{"formula": "NiIrP", "sg": "F-43m, no. 216", "xc": "r2SCAN", "bulk elastic modulus [GPa]": 251}